First-principles data

[r²SCAN+rVV10] C₁₃H₁₃NO₅ (#7): nearest-neighbour H–O distance = 0.97 angstrom, nearest-neighbour C–H distance = 1.08 angstrom, nearest-neighbour C–O distance = 1.22 angstrom, nearest-neighbour C–N distance = 1.33 angstrom, distance between nearest carbon atoms = 1.36 angstrom
[r²SCAN+rVV10] Ba₂BePuS₅ (#36): electron band mass = 8.40 m_0
[r2SCAN] CaMg11Rh (C2/m): number of interstitial electrons per formula unit = 3.64
[r2SCAN] Y₂RhAgGa₄ (#38): G = 53.0 GPa, Young modulus = 136 GPa, Poisson's ratio = 0.28, calculated density = 7.46 g/cm3, incompressibility K = 102 GPa, universal elastic anisotropy (AU) = 0.51
[r2SCAN] Pb2SiO4 (P-1): elastic constant C24 = 2.9 GPa, elastic constant C25 = -3.0 GPa, elastic constant C26 = -1.5 GPa, elastic constant C34 = -5.0 GPa, elastic constant C35 = -10.7 GPa, elastic constant C36 = -8.6 GPa
[r2SCAN] Mg₅PdIn₆ (#71): number of electrons in occupied 4d states per Pd atom = 9.5, centre of gravity of the occupied Pd 4d states with respect to the Fermi energy = -2.93 eV, number of electrons in occupied 5s states per In atom = 1.4, centre of gravity of the occupied In 5s states with respect to the Fermi energy = -5.55 eV, number of electrons in occupied 5p states per In atom = 2.7, centre of gravity of the occupied In 5p states with respect to the Fermi energy = -3.18 eV
[r²SCAN+rVV10 shifted to the HSE06 gap] LaNI (C2/m): calculated blueshift of the absorption onset from the bandgap = 0.49 eV, direct absorption edge (α = 10 μm⁻¹) = 2.83 eV, 589 nm absorption coefficient due to k-conserving transitions = 6.3 per μm, ideal solar cell efficiency for a 0.5 μm thick absorber with direct absorption only = 21.4 %
[r2SCAN] Sc₅CuAl₄ (#123): heat of formation = -0.4 eV atom⁻¹
[r2SCAN] Li₂TaNbO₄ (#187): formation energy relative to the convex hull = 0.0 meV atom⁻¹, cohesive energy of the solid = 6.21 eV atom⁻¹, calculated density = 7.68 g/cm3, formation enthalpy with spin-orbit coupling = -2.594 eV atom⁻¹
[r2SCAN] Y₂PtZn (#11): N(EF) with SOC = 0.71 per eV per atom, SOC-corrected cohesive energy = 4.57 eV atom⁻¹
[r²SCAN+rVV10] RuBi₄I₂ (#87): electron band mass = 0.72 m_0
[r²SCAN+U] Ag2MnF8 (P-3m1): calculated band gap = 0.7 eV
[r2SCAN] YRuRh2B (P4/mmm): Re(ε) at 633 nm = 11, imaginary permittivity ε″ at 633 nm = 18
[r2SCAN] Pd₃Ag₂As₂ (#12): lightness in the CIE L*a*b* color space = 78, CIE a* = 2, colour coordinate b* = 7, metric chroma C*ab = 7
[r2SCAN] Li₄TaO₅ (#87): Curie temperature (Tc) = 159 K, mean-field ordering temperature = 303 K, Curie–Weiss θ = 303 K, magnon bandwidth W = 1270 meV
[r²SCAN+rVV10] Ba3FeUS6 (R-3c): electron band mass = 2.30 m_0